Calculated properties

LC-ωPBE-D3(BJ)/SMD//B3LYP-D4 run on cleavage of Si(C(CH3)3)(OH)2-OSiH3 at its Si-O bond by H3PO4 in water, as a cluster model for a low-k film or a silane monolayer, 3 additional explicit H₂O, etchant at 1 mol L⁻¹, associative reaction path (remark: this method missed its lab check; the change with temperature is unreliable) finished: log10 of the Eyring rate constant per bond (s⁻¹) at 80 °C and 1 M etchant = -3.6, log10 of the Eyring rate constant per bond (s⁻¹) at 160 °C and 1 M etchant = -2.6
r2SCAN-D4/SMD//B3LYP-D4 run on water-induced Si–O bond rupture facilitated by aqueous NH3 in the organosilicate low-k model compound Si(CH3)2(OH)-OSi(OH)3, 3 additional explicit H₂O, etchant at 1 mol L⁻¹, associative reaction path (remark: this method missed its lab check; the change with temperature is unreliable) finished: log10 of the Eyring rate constant per bond (s⁻¹) at 80 °C and 1 M etchant = -1.1
LC-ωPBE-D3(BJ)/SMD//B3LYP-D4 run on OH⁻-induced splitting of the W–N bond in the oxidized tungsten nitride surface model WO2(OH)-NHWO2OH under aqueous conditions, extra explicit H2O: 3, etchant: 1 mol/L, reaction type: hydrolysis (remark: this method missed its lab check; the change with temperature is unreliable; the metal has fewer neighbors than in many solids, so may react far more easily than its film; the metal may hold too few waters; ωB97M-V's barriers on metals are below measured ones; forms with a further bridge, which can be much lower, were left out) finished: log10 of the Eyring rate constant per bond (s⁻¹) at 80 °C and 1 M etchant = 10.8
DLPNO-CCSD(T)/CBS//B3LYP-D4 plus ωB97M-V/SMD solvation run on aqueous reaction in which the HO2⁻ anion oxidizes the silicon–germanium bond of the SiGe model cluster SiH2(GeH3)-GeH3, no additional explicit water molecules, 1 M etchant, stepwise oxidation (remark: this method missed its lab check; the change with temperature is unreliable; another path, with a much lower barrier, may be taken instead; with so few waters the barrier may be far off; ωB97M-V's barriers for Ge and SiGe are far above those from measured etch rates) finished: log10 of the Eyring rate constant per bond (s⁻¹) at 80 °C and 1 M etchant = 7.2
DLPNO-CCSD(T)/CBS//B3LYP-D4 plus ωB97M-V/SMD solvation run on aqueous Si(SiH3)3–Cl + H2O reaction (Si–Cl cleavage, cluster model of Si following a halogen etch), 1 additional explicit water molecule(s), neat water, direct mechanism without adduct (remark: this method missed its lab check; the change with temperature is unreliable; rough, as its top isn't a saddle; a lower path may exist) finished: lg(k/s⁻¹) per bond from Eyring theory in pure H2O at 80 °C = -2.8, lg(k/s⁻¹) per bond from Eyring theory in pure H2O at 160 °C = -1.2
ωB97M-V/C-PCM//B3LYP-D4 run on the aqueous cleavage of the Si-O bond of Si(OH)3-OGe(OH)3 (a cluster model of SiGe's oxide) by two HF, 3 further explicit waters, etchant at 1 mol/L, its parts already together, associative path (remark: this method missed its lab check; the change with temperature is unreliable; a lower path may exist) finished: common logarithm of the transition-state theory (TST) rate per bond per second with 1 molar pre-associated etchant at 80 °C = 2.4
ωB97M-V/C-PCM//B3LYP-D4 run on GeH2(OH)–SeGeH3 + H3O⁺(aq) (Ge–Se acid hydrolysis, GeSe cluster model), 3 additional explicit H₂O, etchant at 1 mol L⁻¹, associative reaction path (remark: this method missed its lab check; the change with temperature is unreliable; probably too high, as the hydronium must stay beside the bond) finished: log10 of the Eyring rate constant per bond (s⁻¹) at 80 °C and 1 M etchant = -7.8, log10 of the Eyring rate constant per bond (s⁻¹) at 160 °C and 1 M etchant = -5.9
PBE0-D3(BJ)/SMD//B3LYP-D4 run on aqueous-phase oxidation of SiF3-SiH(SiH3)2 (a model cluster for silicon) by HO2⁻ at the Si-Si bond, 3 additional explicit water molecules, 1 M etchant, stepwise oxidation (remark: this method missed its lab check; the change with temperature is unreliable; another path, with a much lower barrier, may be taken instead) finished: log10 of the Eyring rate constant per bond (s⁻¹) at 80 °C and 1 M etchant = 7.6
DLPNO-CCSD(T)/CBS//B3LYP-D4 plus ωB97M-V/SMD solvation run on SiH2(OH)–GeH3 + H3O⁺(aq) (Si–Ge acid hydrolysis, SiGe cluster model), extra explicit H2O: 3, etchant: 1 mol/L, pathway: direct, no adduct (remark: this method missed its lab check; the change with temperature is unreliable; probably too high, as the hydronium must stay beside the bond; ωB97M-V's barriers for Ge and SiGe are far above those from measured etch rates) finished: log10 of the Eyring rate constant per bond (s⁻¹) at 80 °C and 1 M etchant = -9.5, log10 of the Eyring rate constant per bond (s⁻¹) at 160 °C and 1 M etchant = -7.2
PBE0-D3(BJ)/SMD//B3LYP-D4 run on wet-chemical scission of the organosilicate low-k model compound Si(OSiH3)(CH3)2–OSiH3 at its Si–O bond by HF2⁻ plus NH4⁺ in aqueous medium, associative route in 1 M pre-associated etchant with 3 extra explicit solvent waters (remark: this method missed its lab check; the change with temperature is unreliable) finished: common logarithm of the transition-state theory (TST) rate per bond per second with 1 molar pre-associated etchant at 80 °C = -0.7
ωB97M-V/C-PCM//B3LYP-D4 run on HF attack on a SiF3-NHBH2 cluster representing SiBN with Si–N bond rupture in aqueous medium, 3 additional explicit H₂O, etchant at 1 mol L⁻¹, associative reaction path (remark: this method missed its lab check; the change with temperature is unreliable; ωB97M-V's Si-N barriers are far below those from measured etch rates) finished: log10 of the Eyring rate constant per bond (s⁻¹) at 80 °C and 1 M etchant = 3.3
LC-ωPBE-D3(BJ)/SMD//B3LYP-D4 run on Si–H bond breaking in the silicon cluster model Si(SiH3)2F–H by the OH⁻ anion and N(CH3)4⁺ cation in aqueous solution, associative route in 1 M pre-associated etchant with 3 extra explicit solvent waters (remark: this method missed its lab check; the change with temperature is unreliable) finished: common logarithm of the transition-state theory (TST) rate per bond per second with 1 molar pre-associated etchant at 80 °C = 5.4